First-principles data

At the HSE06@PBE level, the (010) surface of MgSiSb2 (space group Pna21) (9.0 Å film) shows a theoretical bandgap of 1.31 eV.
At the DFT-r2SCAN level, a sheet of NbSSe (remark: doubtful: the average over energy may be far from the value at the Fermi level itself, and can even change the other way) shows an electronic density of states near the Fermi level (within about 0.4 eV) of 0.687 states/eV per atom.
According to SCAN, InAlS3 (space group #161) (remark: doubtful: it includes the strain energy of another functional's geometry) has an enthalpy of formation of -0.95 eV per atom.
At the DFT-HSE06 level, an isolated sheet of SbVC2 (space group #160) (2-layer-thick film) (remark: doubtful: the step to a band edge, which was taken from another method's bands, may not hold here) shows an E_vac − E_VBM of 6.09 eV.